{"compound": "VO2F", "space_group": "#9", "method": "the study of doping limits (r2SCAN, against HSE06's band edges)", "Fermi-level limit for hole doping, measured upward from the top of the valence band [eV]": 1.92, "E_CBM − E_pin for n-type doping [eV]": 1.17, "min(n-type doping limit below CBM, p-type doping limit above VBM) [eV]": 1.17}
{"compound": "Pb2MoO4(SO4)", "space_group": "#82", "system": "(101) facet", "method": "r2SCAN+rVV10", "E_surf [J/m^2]": 0.49}
{"compound": "(001)-oriented Ni9Au2O13 surface", "space_group": "#6", "system": "slab: large", "method": "r2SCAN", "ΔE_H2O* (r2SCAN) [eV]": -1.37, "ΔE_NH3* (r2SCAN) [eV]": -1.53, "E_ads(H2O) − E_ads(NH3) (r2SCAN) [eV]": 0.16}
{"compound": "K2CaSnO4", "space_group": "#12", "method": "HSE06", "average volume per atom [Å3/atom]": 14.8}
{"compound": "RhTi3Se6", "space_group": "#148", "method": "r2SCAN", "heat of formation [eV atom⁻¹]": -1.11}
{"compound": "Ru4Zn2Si3", "space_group": "#139", "method": "r2SCAN", "bulk modulus B_0 [GPa]": 213}
{"compound": "NaSr15Ir8Ta8O48", "space_group": "#1", "method": "r2SCAN", "calculated E_gap [eV]": 0.00}
{"compound": "(01-12)-oriented InTa4Se8 surface", "space_group": "#160", "method": "r2SCAN", "E_surf [J/m^2]": 0.39}
{"compound": "farringtonite Mg3(PO4)2", "method": "r2SCAN", "ε_elec from r2SCAN": 2.39}
{"compound": "Ni2Pt", "space_group": "#15", "method": "r2SCAN", "bulk modulus B_0 [GPa]": 227}
{"compound": "Na2TiTaAl4", "space_group": "#123", "method": "r2SCAN", "magnetic moment per atom [μB/atom]": 0.00}
{"compound": "BaBi2V4O16", "space_group": "#147", "method": "HSE06", "calculated E_gap [eV]": 2.93}